* rutile SnO2: DFT (r2SCAN) relative total energy (C2221 phase taken as zero) -491.4 meV atom⁻¹
* low cristobalite (SiO2): DFT (LDA) relative total energy (C2221 phase taken as zero) -8.27 meV atom⁻¹
* ice XI (H2O): MACE-MPA-0+D3(BJ) (machine-learned potential) relative total energy (C2221 phase taken as zero) -34.59 meV atom⁻¹
* Y3TaO7 (space group #63): DFT (PBE) (remark: doubtful: it includes the strain energy of another functional's geometry) relative total energy (C2221 phase taken as zero) 4.95 meV atom⁻¹
* cubic BaTiO3 (space group #221): LAK (remark: doubtful: it includes the strain energy of another functional's geometry) relative total energy (C2221 phase taken as zero) 5.92 meV atom⁻¹